1. tetragonal Ge4 La2 Pd3 Ru1 [P-4m2, #115]: r2SCAN width of the photon-energy range with hyperbolic dispersion 0.00 eV, absorptive part ε2 of the interband dielectric function averaged from 800 to 2500 nm 34
2. triclinic C9H12ClN3O3Zn [P-1, #2]: r2SCAN+rVV10 E_f -0.4 eV per atom
3. tetragonal As1 Au7 Ba2 [P-4m2, #115]: r2SCAN CIE L* 79, a* 0.00, b* value 3, CIELAB chroma C* 3
4. K3Co2F7 [C2]: r2SCAN+U electric field gradient Vzz at Co 9.79 ×10²¹ V/m², EFG asymmetry (Co) 0.23, absolute value of the nuclear quadrupole coupling constant of cobalt 99.4 MHz, highest pure quadrupole resonance frequency of cobalt 21.2 MHz
5. orthorhombic ordered K1.5Na0.5S [Ibam, #72]: r2SCAN+rVV10 shifted to the HSE06 gap a-axis refractive index at 589 nm 1.89, refractive index at 589 nm for light polarized along b 1.89, real part of the refractive index for E ∥ c at 589 nm 1.87
6. monoclinic Al2 Ca3 Sn4 [C2/m, #12]: r2SCAN electric field gradient Vzz at Al 1.26 ×10²¹ V/m², EFG asymmetry (Al) 0.41, absolute value of the nuclear quadrupole coupling constant of aluminum 4.48 MHz, highest pure quadrupole resonance frequency of aluminum 1.30 MHz
7. monoclinic C16H17NO4 [P21, #4]: r2SCAN+rVV10 effective mass of electrons along the crystallographic a axis 9.8 m₀, electron effective mass along b 16 m₀
8. tetragonal Ga1 Ge2 Y1 [P4/mmm, #123]: r2SCAN (remark: metallic, and in good metals electrons carry most of the heat) Pugh's ductility index (B/G) 2.26, longitudinal sound velocity vL 4.40 km/s, transverse sound velocity 2.32 km/s, average elastic wave velocity vm 2.59 km/s, Debye temperature θD 286 K, glass limit of κ_lat 0.69 W m⁻¹ K⁻¹
9. rhombohedral Al1 B1 Pt6 Sr2 [R-3m, #166]: r2SCAN first-neighbor distance r(Pt–B) 2.12 Å, first-neighbor distance r(Pt–Al) 2.55 Å, first-neighbor distance r(Sr–Pt) 3.12 Å
10. hexagonal Bi6 Ti6 Zr1 [P6/mmm, #191]: r2SCAN average volume per atom 22 Å3/atom
11. KNa3Pa4O12 [Im-3]: r2SCAN E_f -3.3 eV per atom
12. monoclinic Sb2 Zn1 [P21/c, #14]: r2SCAN+rVV10 energy separation between the two highest valence bands 0.00 eV
13. cubic Ge1 Mg1 Ni1 Rh1 [F-43m, #216]: r2SCAN mean Mg Bader volume 4.8 Å^3, mean Ni Bader volume 13.9 Å^3, mean Rh Bader volume 19.4 Å^3, mean Ge Bader volume 15.1 Å^3
14. orthorhombic Ag1 F8 K1 Tl2 [Pmmm, #47]: HSE06 computed min. direct gap 1.77 eV, computed band gap with SOC 1.65 eV, computed minimum direct band gap with spin-orbit coupling 1.65 eV
15. orthorhombic P1 Te1 Y1 [Pnma, #62]: r2SCAN R(450 nm) 45 %, R(550 nm) 43 %, R(633 nm) 41 %, R(650 nm) 41 %
16. Ta2FePdSn2 [I-42d]: r2SCAN me* in the ab plane 0.92 m₀, effective electron mass in the c direction 1.2 m₀